Calculated properties

(10-10) hexagonal Sc3ZnAl3Ge2 surface (P-62m), film 11.7 angstroms in thickness
functional: PBEsol
density of electronic states g(E) within roughly 0.2 eV on either side of the Fermi level: 0.392 states/eV per atom

(1 1 0) cubic LiMgPdSn surface (F-43m), film 9.1 angstroms in thickness
functional: r²SCAN
density of electronic states g(E) within roughly 0.2 eV on either side of the Fermi level: 0.317 states/eV per atom

(11-20) rhombohedral SrMgAgZn surface (R3m), film 4.7 angstroms in thickness
functional: r²SCAN
density of electronic states g(E) within roughly 0.2 eV on either side of the Fermi level: 0.741 states/eV per atom

trigonal Hf2NiCu3Ga2 (P3m1)
functional: HSEsol
density of electronic states g(E) within roughly 0.2 eV on either side of the Fermi level: 0.300 states/eV per atom

HfTi3Pd2 (P4mm), (110) surface, 6.6 Å film
functional: HSE06
density of electronic states g(E) within roughly 0.2 eV on either side of the Fermi level: 0.580 states/eV per atom

(1 0 1) tetragonal TiV5Mn4 surface (P4/mmm), film 11.2 angstroms in thickness
functional: LDA
density of electronic states g(E) within roughly 0.2 eV on either side of the Fermi level: 0.854 states/eV per atom

BaAu3Ge (I4mm), (100) surface, 7.1 Å film
functional: AM05
density of electronic states g(E) within roughly 0.2 eV on either side of the Fermi level: 0.395 states/eV per atom

rhombohedral CaNbO3 (R3c)
functional: BEEF-vdW
density of electronic states g(E) within roughly 0.2 eV on either side of the Fermi level: 0.345 states/eV per atom

(11-20) trigonal NiAuAgIn2 surface (P3m1), film 6.6 angstroms in thickness
functional: HISS
density of electronic states g(E) within roughly 0.2 eV on either side of the Fermi level: 0.465 states/eV per atom

Sc2RuIn (P4/mmm), (110) surface, 4.6 Å film
functional: AM05
density of electronic states g(E) within roughly 0.2 eV on either side of the Fermi level: 0.677 states/eV per atom

hexagonal Y3Rh2PdIn3 (P-62m)
functional: SCAN+rVV10
density of electronic states g(E) within roughly 0.2 eV on either side of the Fermi level: 0.643 states/eV per atom

(1 1 0) tetragonal In3Te surface (P4/mmm), film 5.6 angstroms in thickness
functional: r²SCAN+SOC
density of electronic states g(E) within roughly 0.2 eV on either side of the Fermi level: 0.474 states/eV per atom

(1 1 1) cubic Ca6Mg2N surface (Fm-3m), film 11.8 angstroms in thickness
functional: HSEsol
density of electronic states g(E) within roughly 0.2 eV on either side of the Fermi level: 0.747 states/eV per atom

(0 0 1) orthorhombic Mg3PdAu surface (Cmcm), film 9.4 angstroms in thickness
functional: r²SCAN+rVV10
density of electronic states g(E) within roughly 0.2 eV on either side of the Fermi level: 0.380 states/eV per atom

(1 1 0) tetragonal ordered InP0.5As0.5 surface (P4/mmm), film 11.1 angstroms in thickness
functional: PBEsol
remark: doubtful
density of electronic states g(E) within roughly 0.2 eV on either side of the Fermi level: 0.590 states/eV per atom

(1 1 0) tetragonal TiNb2CN2 surface (I4/mmm), film 6.5 angstroms in thickness
functional: r²SCAN
density of electronic states g(E) within roughly 0.2 eV on either side of the Fermi level: 0.442 states/eV per atom